First-principles data

r2SCAN+rVV10 with HSE06 band edges run on SbScSe3 in P2_1/m, no. 11, antisite antimony on the selenium sublattice (SbSe), lattice site 2e (0.4, 0.25, 0.16), growth environment where the defect forms most readily finished: ΔHf (EF = E_VBM + Eg/2) = 0.69 eV
HSE06 hybrid DFT run on monoclinic hafnium(IV) oxide, substitutional magnesium on the hafnium site adjacent to substitutional nitrogen on the oxygen site (MgHf–NO) (remark: shallow levels aren't counted) finished: q_min (most negative stable charge) = -3 e